Computed values

Formula & Symmetry & Case & Theory & Remark & Thin-film resistivity at 295 K (5 nm thick) [μΩ cm] & Thin-film resistivity at 295 K (10 nm thick) [μΩ cm] & Thin-film resistivity at 295 K (20 nm thick) [μΩ cm] \\
\hline
Al5W & P6322 & single-crystalline, (0001) top surface, in-plane current with I ⟂ [11-20], specularity parameter p = 0 at all surfaces & r2SCAN + a Boltzmann size-effect model & not checked against measurements; its bulk resistivity comes from a calculation that missed its lab check & 29.1 & 20.2 & 15.2 \\
HfRh3 & Pm-3m & single-crystalline, (111) top surface, in-plane current with I ⟂ [10-1], specularity parameter p = 0 at all surfaces & r2SCAN + a Boltzmann size-effect model & not checked against measurements; its bulk resistivity comes from a calculation that missed its lab check & 19.6 & 15.4 & 13.2 \\
Cu & Fm-3m & (110) top surface, current along [1-10], single crystal with fully diffuse surfaces & r2SCAN + a Boltzmann size-effect model & - & 7.92 & 4.99 & 3.37 \\
D022 tantalum trialuminide & - & Al3Ti-type (D0_22) monocrystal with (101) top facet, current flow in the plane of that facet and normal to [010], zero surface specularity & r2SCAN + a Boltzmann size-effect model & not checked against measurements; its bulk resistivity comes from a calculation that missed its lab check & 76.3 & 54.1 & 40.9 \\
anti-NiAs-type rhodium monoboride & - & single-crystalline, (0001) top surface, in-plane current with I ⟂ [11-20], specularity parameter p = 0 at all surfaces & r2SCAN + a Boltzmann size-effect model & not checked against measurements; its bulk resistivity comes from a calculation that missed its lab check & 24.5 & 17.5 & 13.4 \\
dihafnium silicide & I4/mcm & (111) surface orientation, [10-1] transport direction, no grain boundaries, purely diffuse surface scattering & r2SCAN + a Boltzmann size-effect model & not checked against measurements; its bulk resistivity comes from a calculation that missed its lab check & 55.0 & 41.3 & 33.6 \\
Li2PdAl & F-43m & (111) surface orientation, [10-1] transport direction, no grain boundaries, purely diffuse surface scattering & r2SCAN + a Boltzmann size-effect model & not checked against measurements; its bulk resistivity comes from a calculation that missed its lab check & 15.3 & 11.4 & 9.34 \\
NbRh & Pmma & single-crystalline, (111) top surface, in-plane current with I ⟂ [01-1], specularity parameter p = 0 at all surfaces & PBEsol + a Boltzmann size-effect model & not checked against measurements; its bulk resistivity comes from a calculation that missed its lab check; the lattice has imaginary phonons at 295 K in one or more functionals & 59.9 & 53.9 & 51.1 \\